{"formula": "ordered Hg0.8Zn0.2S(100) surface", "sg": "No. 119", "case": "6.1-Å-thick slab", "xc": "DFT-r2SCAN", "ionization energy [eV]": 5.7}
{"formula": "HgBeS2(010) surface", "sg": "No. 31", "case": "15.3-Å-thick slab", "xc": "HISS", "ionization energy [eV]": 6.3}
{"formula": "ZrI2", "case": "sheet", "xc": "DFT-HSE06", "ionization energy [eV]": 4.3}
{"formula": "AlIn3N3P(11-20) surface", "sg": "No. 156", "case": "8.9-Å-thick slab", "xc": "DFT-r2SCAN", "ionization energy [eV]": 4.8}
{"formula": "Ag3GeS4", "sg": "Pmn21", "case": "(110) surface, 10.2 Å film", "xc": "GAM", "ionization energy [eV]": 5.8}
{"formula": "SiBiTe3", "case": "V_Te^0 in a sheet, 30 atoms per supercell", "xc": "DFT-r2SCAN", "remark": "doubtful", "ionization energy [eV]": 5.4}
{"formula": "ordered AlP0.6As0.2Sb0.2(11-20) surface", "sg": "No. 160", "case": "4.0-Å-thick slab", "xc": "DFT-PBEsol", "ionization energy [eV]": 5.7}
{"formula": "SnAg2BaS2Se2(100) surface", "sg": "No. 5", "case": "12.3-Å-thick slab", "xc": "DFT-r2SCAN", "ionization energy [eV]": 5.0}
{"formula": "ZrMg2O4(010) surface", "sg": "No. 12", "case": "6.6-Å-thick slab", "xc": "DFT-r2SCAN", "ionization energy [eV]": 5.5}
{"formula": "ZrTeS4", "sg": "C2/m", "case": "sheet, 3 layers", "xc": "DFT (LDA)", "ionization energy [eV]": 6.1}
{"formula": "PtAcI", "case": "V_Pt^0 in a sheet, 24 atoms per supercell", "xc": "HISS", "ionization energy [eV]": 4.5}
{"formula": "K2CaSn2S4", "sg": "C2/m", "case": "(010) surface, 8.1 Å film", "xc": "optPBE-vdW", "ionization energy [eV]": 4.6}
{"formula": "VTeI", "sg": "P21/m", "case": "sheet, 2 layers", "xc": "HSEsol", "ionization energy [eV]": 5.6}
{"formula": "ordered Mg0.25Cd0.25Hg0.5Te(11-20) surface", "sg": "No. 160", "case": "4.6-Å-thick slab", "xc": "DFT-HSE06", "ionization energy [eV]": 5.7}
{"formula": "Ca2BaBr6(11-20) surface", "sg": "No. 162", "case": "7.4-Å-thick slab", "xc": "r2SCAN+D3(BJ)+SOC", "ionization energy [eV]": 7.1}
{"formula": "rutile-type calcium dichloride(101) surface", "case": "6.9-Å-thick slab", "xc": "vdW-DF", "ionization energy [eV]": 7.3}
{"formula": "AuO(110) surface", "sg": "No. 88", "case": "9.6-Å-thick slab", "xc": "WC", "ionization energy [eV]": 6.3}
{"formula": "HgB2C8N8", "sg": "P-3m1", "case": "sheet, 2 layers", "xc": "HSE12+SOC", "ionization energy [eV]": 11.0}
{"formula": "Cu2CeLiP2", "case": "(11-20) film, ca. 8 Å thick, outermost cerium exchanged for lutetium", "xc": "DFT-HSE06", "ionization energy [eV]": 4.2}
{"formula": "AlInS3", "sg": "No. 36", "case": "sheet, 2-layer-thick film", "xc": "HSE06+D3", "ionization energy [eV]": 7.6}
{"formula": "CdCl2", "sg": "R-3m", "case": "sheet, 2 layers", "xc": "HSE06@PBE", "ionization energy [eV]": 8.9}
{"formula": "In3N2P(100) surface", "sg": "No. 44", "case": "3.7-Å-thick slab", "xc": "BEEF-vdW", "ionization energy [eV]": 5.5}
{"formula": "LuLiTe2(11-20) surface", "sg": "No. 166", "case": "14.7-Å-thick slab", "xc": "DFT-r2SCAN", "ionization energy [eV]": 5.0}
{"formula": "SrAs(11-20) surface", "sg": "No. 187", "case": "12.0-Å-thick slab", "xc": "DFT-r2SCAN", "ionization energy [eV]": 2.6}